When a free-standing 2D crystal of α-GeS (1-layer) is calculated with LDA, the average electron effective mass is 0.26 mₑ.
We ran PBEsol on Mg2Zn2SSeTe2 (space group Pm, No. 6) and found that its average electron effective mass is 0.15 mₑ.
We ran PBEsol on MgZnCd4O6 (space group Cm, No. 8) (remark: doubtful: the gap is so narrow that the bands may be inverted) and found that its average electron effective mass is 0.08 mₑ.
We ran PBE on Cd2Zn2SeTe3 (space group Pmm2, No. 25) and found that its average electron effective mass is 0.06 mₑ.
When InGaS3 (space group C2/m, No. 12) is calculated with LDA, the average electron effective mass is 0.10 mₑ.
When Ga12Te9Se2S (space group P31m) is calculated with r2SCAN+D3(BJ), the average electron effective mass is 0.18 mₑ.
We ran LDA on Cs2Pd2PtSe4 (space group Fmmm) and found that its average electron effective mass is 1.05 mₑ.
We ran r2SCAN+D3(BJ) on AlSe (space group C2/m, No. 12) and found that its average electron effective mass is 0.44 mₑ.
When HfThSi2O8 (space group I-4m2, No. 119) is calculated with LAK, the average electron effective mass is 1.94 mₑ.
We ran PBE+D3(BJ) on a free-standing 2D crystal of SnSSe (space group P3m1, No. 156) (number of layers: 5) and found that its average electron effective mass is 0.36 mₑ.
We ran PBEsol on Ba2WTeO8 (space group I-4, No. 82) and found that its average electron effective mass is 0.96 mₑ.
We ran rVV10 on a free-standing 2D crystal of V2MoO8 (space group Cm, No. 8) (1-layer) and found that its average electron effective mass is 0.99 mₑ.
When a free-standing 2D crystal of Sb2AsPO8 is calculated with GLLB-SC, the average electron effective mass is 0.94 mₑ.
When Hf4Ti2SiGeO16 (space group Pmmm, No. 47) is calculated with r²SCAN, the average electron effective mass is 1.27 mₑ.
When MgCdZn3Se5 (space group Imm2, No. 44) is calculated with BLYP, the average electron effective mass is 0.11 mₑ.
We ran PBE on BaAgCuO2 (space group C2/c, No. 15) and found that its average electron effective mass is 1.22 mₑ.
When ZnGeBr6 (space group R3) is calculated with GLLB-SC (remark: doubtful), the average electron effective mass is 0.77 mₑ.
When Al2PAs (space group R3m, No. 160) is calculated with PBE, the average electron effective mass is 0.33 mₑ.
When InGaSe2 (space group P-3m1, No. 164) is calculated with LDA (remark: doubtful: the gap is so narrow that the bands may be inverted), the average electron effective mass is 0.05 mₑ.
When a free-standing 2D crystal of BN (space group Fmm2, No. 42) (number of layers: 5) is calculated with rev-vdW-DF2 (remark: doubtful), the average electron effective mass is 0.53 mₑ.
When a free-standing 2D crystal of delta-GaSe (number of layers: 3) is calculated with r2SCAN+D3(BJ) (remark: doubtful), the average electron effective mass is 0.15 mₑ.
When Bi4SeS5 (space group P2_1/m, No. 11) is calculated with PBE, the average electron effective mass is 0.41 mₑ.
When Ga3Al2Sb5 (space group Imm2, No. 44) is calculated with PBE (remark: doubtful: the gap is so narrow that the bands may be inverted), the average electron effective mass is 0.02 mₑ.
When a free-standing 2D crystal of 2H-SnS2 (number of layers: 2) is calculated with LDA, the average electron effective mass is 0.38 mₑ.
When Sn2Ge2Hf3SiO16 (space group Pmm2, No. 25) is calculated with PBEsol, the average electron effective mass is 0.32 mₑ.
We ran mBJ on YSc3Al2N6 (space group Pm, No. 6) and found that its average electron effective mass is 0.55 mₑ.
We ran r2SCAN+D3(BJ) on a sheet of GaS (space group P-6m2) (2 layers) and found that its average electron effective mass is 0.50 mₑ.
When a free-standing 2D crystal of WMoS2Se2 (space group Cm, No. 8) (1-layer) is calculated with PBE+D3(BJ), the average electron effective mass is 0.48 mₑ.
When Zn4TeSe3 (space group P-43m) is calculated with LDA, the average electron effective mass is 0.08 mₑ.
When WMoO6 (space group Pm, No. 6) is calculated with rev-vdW-DF2 (remark: doubtful), the average electron effective mass is 0.73 mₑ.
When YIn2AlO6 (space group R3, No. 146) is calculated with PBE, the average electron effective mass is 0.31 mₑ.
We ran PBEsol on Y3AlO6 (space group Cmc2_1, No. 36) and found that its average electron effective mass is 0.53 mₑ.